| formula | symmetry | case | functional | average distance between Sb and its 12 nearest neighbours [Å] |
|---|---|---|---|---|
| Ti4Al2BiSb | Pmm2 | 2 + 2 superlattice | PBE | 2.947 |